r²SCAN predicts that hexagonal Pb3RuLa5 [P63/mcm] (remark: the magnetic order is undecided) has a magnetic moment per atom of 0.0 Bohr magnetons per atom.
r²SCAN gives YPdAs [Pnma] a magnetic moment per atom of 0.0 Bohr magnetons per atom.
HSEsol predicts that CsNa5Te3 [P42/mnm] has a magnetic moment per atom of 0.0 Bohr magnetons per atom.
r²SCAN predicts that triclinic NbIn2Zn2N5 [P1] has a magnetic moment per atom of 0.0 Bohr magnetons per atom.
r²SCAN+U+rVV10 gives triclinic W2NiO7 [P-1] a magnetic moment per atom of 0.0 Bohr magnetons per atom.
r²SCAN gives tetragonal ZnRu2Ba2Sb4 [P-421m] a magnetic moment per atom of 0.0 Bohr magnetons per atom.
r²SCAN gives orthorhombic TaInO2 [Pmm2] a magnetic moment per atom of 0.0 Bohr magnetons per atom.
r²SCAN gives Ti3WN6 [P2/m] a magnetic moment per atom of 0.0 Bohr magnetons per atom.
r²SCAN predicts that hexagonal FeMn3BaF11 [P63] has a magnetic moment per atom of 0.6 Bohr magnetons per atom.
r²SCAN predicts that zinc-blende aluminum nitride has a magnetic moment per atom of 0.0 Bohr magnetons per atom.
r²SCAN gives Sr4CaSi2 [Pnma] (remark: the magnetic order is undecided) a magnetic moment per atom of 0.1 Bohr magnetons per atom.
r²SCAN+U predicts that orthorhombic MoO2H [Pmn21] has a magnetic moment per atom of 0.0 Bohr magnetons per atom.
r²SCAN+rVV10 gives Bi2I [Cmcm] a magnetic moment per atom of 0.0 Bohr magnetons per atom.
r²SCAN gives orthorhombic Ni2C [Pnnm] a magnetic moment per atom of 0.0 Bohr magnetons per atom.
r²SCAN predicts that orthorhombic Sc2BaO4 [Pnma] has a magnetic moment per atom of 0.0 Bohr magnetons per atom.
r²SCAN+U gives Ni2MnGeO6 [P63/mcm] a magnetic moment per atom of 0.0 Bohr magnetons per atom.
r²SCAN predicts that monoclinic YScO4 [P21/c] has a magnetic moment per atom of 0.0 Bohr magnetons per atom.
r²SCAN+U+rVV10 predicts that monoclinic MoOBr2 (molybdenum oxydibromide) [C2/c] has a magnetic moment per atom of 0.5 Bohr magnetons per atom.
r²SCAN gives cubic SnNb3Ti4 [Im-3m] a magnetic moment per atom of 0.0 Bohr magnetons per atom.
r²SCAN gives orthorhombic ZnMn2As2 [Ibam] a magnetic moment per atom of 0.0 Bohr magnetons per atom.
r²SCAN+rVV10 predicts that CdI2-type hafnium ditelluride has a magnetic moment per atom of 0.0 Bohr magnetons per atom.
r²SCAN+rVV10 gives trigonal AlFe2Sb [P-3m1] (remark: the magnetic order is undecided) a magnetic moment per atom of 1.2 Bohr magnetons per atom.
r²SCAN predicts that trigonal Ga2Hf2N [P3] has a magnetic moment per atom of 0.0 Bohr magnetons per atom.
r²SCANh predicts that monoclinic TiCu2O3 [C2/m] has a magnetic moment per atom of 0.0 Bohr magnetons per atom.